Computed values

r2SCAN meta-GGA run on cotunnite-type PbBr2 (Pnma), pressurized to 6 GPa finished: bulk modulus = 58 GPa
r2SCAN meta-GGA run on Sc3S2 (R-3m), uniaxial strain ε = +2.4% along [0001] finished: ρph(300 K) in the ab plane = 102.9 uOhm cm, c-axis electron-phonon resistivity at 300 K = 66.67 uOhm cm, electron-phonon interaction constant lambda = 0.400, mean free path of electrons at 300 K = 2.941 nm
SevenNet-0 (machine-learned potential) run on Hf2OSe (P63/mmc) (remark: doubtful: it relaxed to a cell whose proportions differ from the given one's by over 8%) finished: average volume per atom = 15.1 Å3/atom
DFT-LDA run on MgCN2 (P6_3/mmc) finished: average volume per atom = 10.4 Å3/atom